Q: What does PBEsol give for LiSbF4 (lithium tetrafluoroantimonate) (space group P21)?
A: The V/N is 14.9 A^3/atom.